First-principles data

r2SCAN+rVV10 predicts that LaMg<sub>2</sub>(110) (Fd-3m)/BeS(110) (F-43m) has a shortest nearest-neighbour distance across the interface of 2.43 Å and an interface dipole Δ of -0.633 eV.

r2SCAN+rVV10 gives I41/amd ZrSiO4(100) on F-43m BAs(111)B an interfacial work of separation of 0.792 J/m², a shortest nearest-neighbour distance across the interface of 1.35 Å and an interface dipole Δ of -1.23 eV.

r2SCAN+rVV10 with HSE06 band edges gives Pt<sub>2</sub>B(0001) (P6<sub>3</sub>/mmc) on a Si<sub>2</sub>N<sub>2</sub>O(010) (Cmc2<sub>1</sub>) substrate (remark: this method failed a lab check: a barrier's change between two metals on one substrate) an n-type barrier height of 4.58 eV and a p-type barrier height of 2.07 eV.

r2SCAN+rVV10 predicts that Ni<sub>2</sub>Si(001) (Pnma)/Ga<sub>4</sub>GeO<sub>8</sub>(001) (C2/m) (remark: this method failed a lab check: work of separation) has an interfacial work of separation of 1.77 J/m².